Calculated properties

otherwise H-passivated (110) surface of Si, band of the antisymmetric Si-H stretch of SiH3 bonded to Ge (one mode per cell) at the reacting site before the step SiH3* → SiH* + H2(g) (at two bonded surface atoms (Ge-SiH3 and Ge-H)), supercell cross-section 1.3 nm²
functional: rev-vdW-DF2
harmonic wavenumber: 2137 cm^-1

α-cristobalite SiO2(101) with 4.9 single silanols per nm², band of the skeletal bend at CH bonded to two C and Hf (mixed with the bend of CH bonded to two C and Hf; skeletal bend at Hf bonded to five C, two N and O; the higher in wavenumber of 2 such; 2 modes per cell) at the reacting site after the step O-H* + HfCp(NMe2)3 → O-Hf(C5H5)(NMe2)2* + HNMe2, 1.6 nm² cell
functional: GGA-PBEsol
remark: such values missed their lab check in r2SCAN+rVV10; the product may have lower forms
intensity-weighted centroid of the harmonic frequencies: 831 cm^-1

monoclinic HfO2 [P21/c, #14], defect pair of Si on the Hf site and In on the Hf site, charge -1, C1 symmetry, local vibrational mode: the 2nd highest of 2, mainly a stretch of O-Si
functional: PBEsol at r2SCAN's lattice
remark: its lab check passed, but had no case like this; may lie within the host's longitudinal optical band
harmonic wavenumber: 831 cm^-1

beta-Si3N4 [P63/m], Ge on Si's site next to interstitial H, charge -1, Cs symmetry, local vibrational mode: the 2nd highest of 2, a bend or wag of H across its bond to N
functional: r²SCAN
remark: may lie within the host's longitudinal optical band
harmonic wavenumber: 1174 cm^-1
harmonic frequency ω with nitrogen-15 substituted for one nitrogen-14 atom at a distance of 1.01 Å from the defect's hydrogen: 1159 cm^-1